Computed values

Compound & Theory & Remark & n-SBH [eV] & p-SBH [eV] \\
\hline
tetragonal PaAs2(101)/orthorhombic InS(010) stack & r2SCAN+rVV10 with HSE06 band edges & this method failed a lab check: a barrier's change between two metals on one substrate & 0.25 & 1.63 \\